Simulation summary

LAK on r2SCAN geometries run on amorphous In-Ga-Zn oxide (In:Ga:Zn = 2:3:1), In atom (bonded to 6 O; 3.37 Å from the defect) at interstitial H (charge +1; as a hydroxyl; nearest metals Ga at 2.4 Å, Ga at 2.7 Å, In at 2.7 Å, Zn at 2.8 Å and Ga at 2.9 Å) (remark: such values missed their lab check, which had only other elements; a learned potential made the glass) finished: quadrupole coupling C_Q of ¹¹⁵In = 108 MHz
transition-state theory on rev-vdW-DF2//r2SCAN+rVV10 (no better than guessing on published processes) run on bare Cu(111) versus bare amorphous HfO2, initial uptake of HfCl4 after the inhibitor (dimethylamino)trimethylsilane (100 Pa; a layer with a one-molecule gap in each cell wherever it stays, which leaves bare HfO2 with none), p_precursor = 10 Pa (remark: this method missed its lab check on sticking probabilities; first steps on ideal surfaces, not a film's selectivity; one patch of a glass that a learned potential made; the limits are for a further step that takes 1 s or no time; this approach missed its lab check on selectivity; uptake on bare HfO2 may be too high) finished: lower limit of log10 of the uptake rate on Cu(111) over that on bare HfO2 (150 °C) = -8.8, lower limit of log10 of the uptake rate on Cu(111) over that on bare HfO2 (250 °C) = -10.2, lower limit of log10 of the uptake rate on Cu(111) over that on bare HfO2 (350 °C) = -11.1, upper limit of log10 of the uptake rate on Cu(111) over that on bare HfO2 (150 °C) = 0.0, upper limit of log10 of the uptake rate on Cu(111) over that on bare HfO2 (250 °C) = 0.0, upper limit of log10 of the uptake rate on Cu(111) over that on bare HfO2 (350 °C) = -0.1
r2SCAN+rVV10 run on hydroxylated β-Ga2O3(010) slab with initial terminal and bridging OH densities of 5.8 and 5.8 nm⁻², respectively, and Br in place of 11.6 OH per nm², reaction OH(surface) + HBr(g) → Br(surface) + H2O(g), cell area 1.37 nm² (remark: not checked against measurements; a rebuilt layer, which a real surface needn't reach) finished: mean reaction energy (from zero up to this coverage) = -0.05 eV, mean reaction energy (from 8.7 per nm² up to this coverage) = 0.43 eV
r2SCAN-D4/SMD//B3LYP-D4 run on aqueous reaction HF + H6F2O4Si4 (SMILES F[Si]1(F)O[SiH2]O[SiH2]O[SiH2]O1) → SiF3(OSiH2OSiH2OSiH2OH), 1 M undissociated species in pure water, implicit solvent only (remark: checked against only a few measurements; the continuum hydrates HF too weakly) finished: Gibbs energy of reaction at 25 °C = 4.7 kJ/mol
ωB97M-V/SMD//B3LYP-D4 run on the first transition state in the aqueous oxidation of the Si-Si bond of SiF3-Si(SiH3)3 (a cluster model of silicon) by peracetic acid, 3 further explicit waters, etchant at 1 mol/L, multistep oxidation; at this point: Si-O forms and H transfer finished: Si-Si Wiberg bond order (bond to the leaving group) = 0.90, intrinsic atomic orbital charge on the central Si = 1.68 e, intrinsic atomic orbital charge on the leaving Si = -0.27 e, Si-O Wiberg bond order (forming bond) = 0.27
ωB97M(2) with measured sublimation enthalpies and rev-vdW-DF2's formation energy of the solid run on the reaction 5 Nb(CH3O)5(g) + 3 SiHCl3(g) → Nb5Si3(s) + 25 CO(g) + 69/2 H2(g) + 9 HCl(g) (remark: the same calculation in ωB97M-V missed its lab check) finished: reaction enthalpy at 298 K = 40.21 eV
HSE06-D3(BJ)//r2SCAN+rVV10 run on F/α-cristobalite SiO2(101) at a coverage of 4.9 nm⁻², etch step (*O)2SiF2 + ClF3(g) → (*O)SiF3 + *OClF2 (ClF3 breaking the Si-O back bond; once the site has reacted with 1 HF), in-plane cell area of 1.63 nm² (remark: not checked against measurements) finished: adsorption energy before reaction (negative if bound) = -0.26 eV
transition-state theory on r2SCAN+rVV10 run on amorphous Ta2O5 with 4.7×10¹⁴ OH/cm², reaction [C4H9S]* + MoCl5 → Cl* + [C4H9S]MoCl4 at a full inhibitor layer of butanethiol (bound by BuSH + OH* → C4H9S* + H2O; 3.1 per nm²), less one molecule per cell,, cell footprint 1.27 nm², gas pressure set to 10 Pa (remark: not checked against measurements; one patch of a glass that a learned potential made; the slab has a lower form; with estimated vibrations) finished: log10 of the prefactor of the reaction from the adsorbed state in s⁻¹ (400 °C) = 13.2, log10 of the reaction probability per collision (400 °C) = 0.0
ωB97M-V//ωB97X-D3(BJ) run on gas-phase ion-pair formation e⁻ + TiCp(OH) → TiCp⁺ + OH⁻ + e⁻ (remark: not checked against measurements) finished: thermochemical threshold energy at 0 K = 9.22 eV
r2SCAN+rVV10 run on orthorhombic GeAsSe (space group Pnna), Cl_i finished: Bader charge of the Cl atom (defect charge +1) = -0.47 e, Bader charge of the Cl atom (defect charge -1) = -0.69 e
ωB97M-V//ωB97X-D3(BJ) run on gas-phase dissociation Hf(NEtMe)4 → Hf(NEtMe)3 + NEtMe (remark: not checked against measurements) finished: bond dissociation energy at 0 K = 4.17 eV
TASK run on vacant O site with 2 N occupying 2 adjacent O sites, near the amorphous SiO2/amorphous InGaZnO4 interface, at a depth of 1.2 Å in amorphous InGaZnO4 from interface 2 (remark: one site in one model; one charge is only metastable; the glass itself may hold the carrier; the same calculation in HSE06 missed its lab check) finished: transition level above valence band of amorphous InGaZnO4 (+1/0) = -0.26 eV, transition level above valence band of amorphous InGaZnO4 (0/-1) = 2.56 eV